amorphous In-Ga mixed oxide with a molar In-to-Ga ratio of 2:1, In atom (with a share of the trapped electrons; neighbours O at 2.07, 2.19, 2.25, 2.29 and 2.43 Å; nearest metal In at 2.86 Å; 2.15 Å from the defect) at an O vacancy holding one H (charge -1; as H on metal; the missing O was bonded to 3 In and 1 Ga; nearest metals In at 1.9 Å, Ga at 2.1 Å, In at 2.1 Å, In at 2.6 Å and In at 3.3 Å)
functional: r2SCAN ΔSCF
remark: not checked against measurements; a learned potential made the glass; the structure isn't a minimum in HSE06; it may ionize in a larger cell; metals trap two of the electrons, and in HSE06 such forms are almost never as stable as charge +1; without the cell's charged background, about 0.2 eV higher per unit of positive charge
In 3d XPS binding energy shift vs. the mean over In atoms in the defect-free film: -0.56 eV

a-In–Ga–Zn–O with cation ratio In:Ga:Zn = 1:3:6, In atom (neighbours O at 2.06, 2.09, 2.11, 2.16 and 2.18 Å; nearest metal Zn at 3.07 Å), quenched, defect-free, sample ID 8
functional: r2SCAN ΔSCF
remark: not checked against measurements; a learned potential made the glass
In 3d XPS binding energy shift vs. the mean over In atoms in the defect-free film: 0.06 eV

amorphous In-Ga mixed oxide with a molar In-to-Ga ratio of 3:1, In atom (neighbours O at 2.03, 2.04, 2.05 and 2.10 Å; nearest metal Ga at 3.14 Å; 2.17 Å from the defect) at an O vacancy (charge +2; the missing O was bonded to 3 In; nearest metals In at 2.2 Å, In at 2.3 Å, In at 2.4 Å, Ga at 3.6 Å and Ga at 3.8 Å)
functional: HSE06 ΔSCF on r2SCAN geometries
remark: not checked against measurements; a learned potential made the glass; includes a lasting rearrangement of the glass; without the cell's charged background, about 0.2 eV higher per unit of positive charge
In 3d XPS binding energy shift vs. the mean over In atoms in the defect-free film: 0.61 eV

a-In–Ga–Zn–O with cation ratio In:Ga:Zn = 1:4:1, In atom (with a share of the trapped electrons; neighbours O at 2.19, 2.22, 2.23, 2.37 and 2.49 Å; nearest metal Zn at 2.61 Å; 3.01 Å from the defect) at interstitial H (charge -1; as a hydroxyl; nearest metals Ga at 2.2 Å, Ga at 2.7 Å, Ga at 2.7 Å, Ga at 2.8 Å and In at 3.0 Å)
functional: LAK ΔSCF on r2SCAN geometries
remark: not checked against measurements; a learned potential made the glass; metals trap two of the electrons, and in HSE06 such forms are almost never as stable as charge +1; includes a lasting rearrangement of the glass; without the cell's charged background, about 0.2 eV higher per unit of positive charge
In 3d XPS binding energy shift vs. the mean over In atoms in the defect-free film: -0.85 eV

a-In–Ga–Zn–O with cation ratio In:Ga:Zn = 2:3:1, In atom (with a share of the trapped electrons; neighbours O at 2.16, 2.19 and 2.28 Å; nearest metal In at 2.95 Å; 2.47 Å from the defect) at interstitial H (charge -1; as a hydroxyl; nearest metals Zn at 2.4 Å, In at 2.5 Å, In at 2.5 Å, Ga at 2.7 Å and Ga at 2.7 Å)
functional: LAK ΔSCF on r2SCAN geometries
remark: not checked against measurements; a learned potential made the glass; metals trap two of the electrons, and in HSE06 such forms are almost never as stable as charge +1; without the cell's charged background, about 0.2 eV higher per unit of positive charge
In 3d XPS binding energy shift vs. the mean over In atoms in the defect-free film: -0.32 eV

amorphous In-Ga-Zn oxide (In:Ga:Zn = 3:2:1), In atom (with a share of the trapped electrons; neighbours O at 2.09, 2.13 and 2.20 Å; nearest metal In at 2.93 Å; 4.35 Å from the defect) at an O vacancy holding one H (charge -1; as H on metal; the missing O was bonded to 2 In and 1 Ga; nearest metals Ga at 1.9 Å, In at 2.3 Å, In at 2.3 Å, In at 3.3 Å and In at 3.5 Å)
functional: r2SCAN ΔSCF
remark: not checked against measurements; a learned potential made the glass; it may ionize in a larger cell; metals trap two of the electrons, and in HSE06 such forms are almost never as stable as charge +1; without the cell's charged background, about 0.2 eV higher per unit of positive charge
In 3d XPS binding energy shift vs. the mean over In atoms in the defect-free film: -0.80 eV

a-In–Ga–Zn–O with cation ratio In:Ga:Zn = 2:1:2, In atom (neighbours O at 2.06, 2.08, 2.10, 2.15 and 2.26 Å; nearest metal Zn at 3.05 Å; 2.67 Å from the defect) at interstitial H (charge +1; as a hydroxyl; nearest metals Zn at 2.5 Å, In at 2.6 Å, In at 2.7 Å, Zn at 2.9 Å and In at 3.1 Å)
functional: HSE06 ΔSCF on r2SCAN geometries
remark: not checked against measurements; a learned potential made the glass; without the cell's charged background, about 0.2 eV higher per unit of positive charge
In 3d XPS binding energy shift vs. the mean over In atoms in the defect-free film: 0.13 eV

amorphous In-Zn oxide (In:Zn = 1:2), In atom (neighbours O at 2.11, 2.11, 2.18, 2.18, 2.19 and 2.27 Å; nearest metal Zn at 3.10 Å), defect-free, quenched sample 3
functional: r2SCAN ΔSCF
remark: not checked against measurements; a learned potential made the glass
In 3d XPS binding energy shift vs. the mean over In atoms in the defect-free film: -0.48 eV